Simulation summary

1. SiO2 molecular sieve of framework type CFI (270 K, 2 bar): PBE-D3(BJ) energy relative to the quartz analog 9.08 kJ/mol per T